Computed values

When AsF5Tl2 (Fmm2) is calculated with G0W0@r²SCAN (with r²SCAN's spin-orbit coupling added), the calculated minimum direct band gap (G0W0+SOC) is 5.75 eV and the calculated difference between the direct and fundamental band gaps (G0W0+SOC) is 0.15 eV. We ran G0W0@r²SCAN (with r²SCAN's spin-orbit coupling added) on LiOSbSr2 (P4/mmm) and found that its calculated minimum direct band gap (G0W0+SOC) is 1.00 eV and its calculated difference between the direct and fundamental band gaps (G0W0+SOC) is 0.00 eV.